* C2As4O4Se3 (No. 15): rVV10 volume 21 Å3/atom